Calculated properties

HSE06 gives the (100) surface of Nb2Ti3C5 [C2/m] (4.4 Å film) a calculated band gap of 0.00 eV.

HSE06 gives the (010) surface of SnSi3C [Imm2] (3.8 Å film) a calculated band gap of 0.00 eV.

rVV10 predicts that tetragonal Ta3Te2 [I4/mmm] has a calculated band gap of 0.00 eV.

HSE06 predicts that Ti2AgAu3Ga2 [P4mm] has a calculated band gap of 0.00 eV.

r²SCAN gives a two-dimensional crystal of rhombohedral TiF (titanium(I) fluoride) [R-3m] (thickness 1 layer) a calculated band gap of 0.00 eV.

HSE06 gives the (11-20) face of trigonal Mo2Ru3Ni [P3m1] (8.1 Å thick film) a calculated band gap of 0.00 eV.

HSE06 predicts that tetragonal SnZn2Sb2 [I4cm] has a calculated band gap of 0.00 eV.

HSE06 gives tetragonal Zr4CoIrPt2Cu4Al4 [I-42m] a calculated band gap of 0.00 eV.

WC predicts that SnSi4CGe4 [P1] has a calculated band gap of 0.28 eV.

HSE06 gives the (11-20) face of hexagonal MgTi5 [P-6m2] (4.4 Å thick film) a calculated band gap of 0.00 eV.

optB86b-vdW gives a two-dimensional crystal of monoclinic Mo4ReS8Se2 [Cm] (2-layer slab) a calculated band gap of 0.00 eV.

PBEsol+D3(BJ) predicts that monoclinic Bi3As5Te6 [Pm] has a calculated band gap of 0.00 eV.

HSE06 predicts that Ca4SnP [P4/mmm] has a calculated band gap of 0.00 eV.

GW (G0W0@r2SCAN) predicts that the (100) face of tetragonal NaAlSe2 [I4/mcm] (11.3 Å thick film) has a calculated band gap of 4.39 eV.

optPBE-vdW predicts that monoclinic HgZn2STe2 [Cm] has a calculated band gap of 0.00 eV.

HSE06 gives triclinic AlBiV2O8 [P-1] a calculated band gap of 3.13 eV.

HSE06 predicts that orthorhombic Yb2Ni4As3P [Amm2] has a calculated band gap of 0.00 eV.

rVV10 predicts that monoclinic Mo3S2Se4 [Cm] has a calculated band gap of 0.77 eV.

r²SCAN gives the (10-10) surface of Ag2PbMnCl6 [R-3] (7.7 Å film) a calculated band gap of 3.01 eV.

r²SCAN predicts that the (110) face of tetragonal Pb4GeTe5 [I4] (14.2 Å thick film) has a calculated band gap of 1.40 eV.

HISS predicts that a sheet of VSe2 [R3m] (3 layers) has a calculated band gap of 0.80 eV.

HISS gives rhombohedral VCoSi [R-3m] a calculated band gap of 0.64 eV.

r²SCAN gives the (110) face of cubic MgAuSb [F-43m] (11.4 Å thick film) a calculated band gap of 0.00 eV.

HSE06 predicts that the (100) face of tetragonal In2GaTe2Se [I4mm] (4.2 Å thick film) has a calculated band gap of 0.00 eV.

r2SCAN+D3(BJ)-ATM gives VCu8 [I4/mmm] (remark: not the ground state) a calculated band gap of 0.00 eV.

revPBE0 predicts that monoclinic Tl2CSe2S [Cc] has a calculated band gap of 2.89 eV.

HISS predicts that trigonal Co5Pd [P-3m1] has a calculated band gap of 0.00 eV.

MS-PBEl gives orthorhombic Ba2CuO3 [Immm] a calculated band gap of 0.00 eV.

HSE06 predicts that tetragonal CaNbGe [I4/mmm] has a calculated band gap of 0.00 eV.

r²SCAN gives tetragonal HfTiFe2Ir2Ga2 [P-4m2] a calculated band gap of 0.17 eV.

HSE06 predicts that the (100) face of orthorhombic GaAl3BAs5 [Imm2] (5.8 Å thick film) has a calculated band gap of 0.00 eV.

PBEsol gives the (110) face of tetragonal VAu8 [I4/mmm] (12.3 Å thick film) (remark: not the ground state) a calculated band gap of 0.00 eV.